Computed values

compound & space group & system & theory & result \\
\hline
In$_2$GaAsSb$_2$ & P$\bar{4}$m2 & at 8 GPa & PET-MAD-S 1.6 (machine-learned potential) & lowest optical phonon at the zone centre (negative if imaginary) 21.67 cm⁻¹ \\
La-Sc compound La$_4$Sc & R$\bar{3}$m & at 2 GPa & PBEsol & lowest optical phonon at the zone centre (negative if imaginary) 27.32 cm⁻¹ \\
InAl2NAs2 & P3m1 & -0.5% biaxial strain in the (0001) plane & r2SCAN & lowest optical phonon at the zone centre (negative if imaginary) 58.68 cm⁻¹ \\
aluminum telluride (Al$_2$Te$_5$) & Cmc2$_1$ & - & rVV10 & lowest optical phonon at the zone centre (negative if imaginary) 19.11 cm⁻¹ \\
AgZnVO4 & I-4 & +1.6% biaxial strain in the (100) plane, other dimensions held & HISS & lowest optical phonon at the zone centre (negative if imaginary) 59.83 cm⁻¹ \\
Ti-Ni compound TiNi$_2$ & Fd$\bar{3}$m & -0.8% uniaxial strain along [001] & PBEsol & lowest optical phonon at the zone centre (negative if imaginary) -40.23 cm⁻¹ \\
SrThI6 & R-3 & - & PBEsol & lowest optical phonon at the zone centre (negative if imaginary) 26.50 cm⁻¹; mean electronic relative permittivity 4.290; long-wavelength refractive index (mean over directions) 2.071; birefringence (extraordinary less ordinary index) 0.012 \\
MgCdSe2 & P-4m2 & +0.75% biaxial strain in the (100) plane & PBEsol & lowest optical phonon at the zone centre (negative if imaginary) 39.74 cm⁻¹ \\